Formula; Space group; System; Theory; Remark; Substitution energy [eV]
KLaFe2O6; P4/mmm, #123; point defect Mn_{Fe}, sublattice concentration 1/8; HSE; doubtful: it includes the strain energy of another functional's geometry; -1.14
delafossite CuAlO2; R-3m; Ag substituting for Cu, 1 in 16; MS1; doubtful: it includes the strain energy of another functional's geometry; 0.55
ordered InP0.5As0.5; P4/mmm, #123; point defect Se_{As}, sublattice concentration 1/8; DFT-LDA; doubtful: it includes the strain energy of another functional's geometry; -1.08
HfZr2Cu; P4/mmm, #123; vanadium atom occupying a hafnium lattice site, sublattice concentration 1/8; rev-vdW-DF2; doubtful: it includes the strain energy of another functional's geometry; 0.99
Zr5Ge3O; P-31m; Hf substituting for Zr (8-fold site), 1 in 30; DFT-LDA; doubtful: it includes the strain energy of another functional's geometry; 0.15
TiCoNi2Al4; P4/mmm; Nb substituting for Ti, 1 in 4; optB88-vdW; doubtful: it includes the strain energy of another functional's geometry; 0.46
MgNi2Cu3; P6/mmm, #191; point defect Zn_{Mg}, sublattice concentration 1/6; SevenNet-0 (machine-learned potential); -; 0.60
MgCd5Se4Te2; P3m1, #156; point defect Cl_{Se} (site 3 of 4), sublattice concentration 1/12; GGA-PBEsol; -; 0.44
Ni3Si; P63/mmc; Pt substituting for Ni, 1 in 18; GGA-PBEsol; -; 0.25
ordered HfS0.5Se1.5; P2/m, #10; point defect P_{S}, sublattice concentration 1/4; HSE06+D3(BJ); -; 2.92
ordered W0.5Mo0.5Te2; -; point defect Ta_{W} in a sheet, sublattice concentration 1/6; GGA-PBEsol; doubtful; -0.66
Co3Al; Fm-3m, #225; point defect Fe_{Co} (next to 4 Al and 4 Co), sublattice concentration 1/24; r²SCAN; -; 0.13
stannite Cu2HgSnTe4; -; point defect Mn_{Cu}, sublattice concentration 1/8; PET-OMat-S (machine-learned potential); -; 0.27
L12 Pt3Sn; Pm-3m; Y substituting for Sn, 1 in 8; TM; doubtful: it includes the strain energy of another functional's geometry; -1.77
tungsten diarsenide (WAs2); C2/m, #12; point defect Bi_{As} (8-fold site), sublattice concentration 1/24; r2SCAN+SOC; doubtful: it includes the strain energy of another functional's geometry; 1.82
Sr2CaNAs; Imma, #74; point defect S_{As}, sublattice concentration 1/6; r²SCAN; -; -0.14